We ran r2SCAN on ScZrAsTe$_3$ (space group Pmmm) and found that its density is 6.37 g/cm³, its energy above the convex hull of competing phases is 69 meV atom⁻¹, its atomization energy per atom is 4.29 eV per atom and its total density of states (TDOS) at E$_F$ is 0.25 per eV per atom.